Simulation summary

When the neutral Y vacancy in Ag1 Al1 Y1 [P31m, No. 157] (periodic cell with 54 atoms) is calculated with r2SCAN+D3(BJ)-ATM, the electronic DOS in a window of about ±0.4 eV centered on the Fermi energy is 0.537 states/eV per atom. We ran LDA on Ni1 Si3 Zr3 [C2/m, No. 12] and found that its electronic DOS in a window of about ±0.4 eV centered on the Fermi energy is 0.480 states/eV per atom. We ran r²SCAN on Mn at the Fe position in Cr1 Fe1 Pt6 [P4/mmm, No. 123] (1 of 4 replaced) and found that its unit cell dimension a is 3.901 angstrom, its lattice constant c is 7.790 angstrom, its avg. dopant–NN distance (12 neighbors) is 2.766 angstrom and its relative change in mean atomic volume is 0.159 %. We ran AM05 on the neutral La vacancy (next to 6 S) in La3 S2 Se1 [P-3m1, No. 164] (periodic cell with 24 atoms) and found that its electronic DOS in a window of about ±0.4 eV centered on the Fermi energy is 0.517 states/eV per atom. When a neutral Nb vacancy (site 1 of 2) in ZrNb2N3 [R32] (48-atom cell) is calculated with AM05, the electronic DOS in a window of about ±0.4 eV centered on the Fermi energy is 0.363 states/eV per atom. When an atomically thin sheet of Mo2 S5 Se1 Ti1 [Cm, No. 8] (1L) is calculated with rVV10, the heat of formation is -0.88 eV/atom. We ran PBEsol on La1 N2 Sn3 Y5 [Imm2, No. 44] and found that its electronic DOS in a window of about ±0.4 eV centered on the Fermi energy is 0.241 states/eV per atom and its alloy formation enthalpy from the I4/mmm parent compounds La$_6$Sn$_3$N$_2$ and Y$_6$Sn$_3$N$_2$ is 31.11 meV/atom. When the neutral In vacancy (site 2 of 4) in In4 P3 Sb1 [P1, No. 1] (supercell size: 32 atoms, reference: pure elements) is calculated with r²SCAN, the defect formation energy is 2.65 eV. We ran PBEsol on Lu2 O5 Ti1 [Cmcm, No. 63] and found that its cell volume per atom is 13.7 Å³ per atom. When Ir1 Li2 Mg1 O4 [P2/m, No. 10] is calculated with rMS-RPBEl, the electronic DOS in a window of about ±0.4 eV centered on the Fermi energy is 0.391 states/eV per atom, the near-E$_F$ spin polarization is -42.33 % and the largest atomic spin magnetic moment is 0.556 Bohr magnetons. We ran MVS on a neutral Co-on-Al antisite (site 5 of 5) in CoPtNi3Al5 [P4mm] (40-atom cell) (remark: doubtful) and found that its electronic DOS in a window of about ±0.4 eV centered on the Fermi energy is 0.523 states/eV per atom, its near-E$_F$ spin polarization is -16.25 %, its total magnetic moment per cell is 0.199 Bohr magnetons and its largest atomic spin magnetic moment is 1.976 Bohr magnetons. When the (100) surface plane of Ag1 Mn1 O2 [C2/m, No. 12] (10.7 Å thick film) is calculated with PBEsol (remark: not the ground state), the specific surface energy is 0.36 J/m2.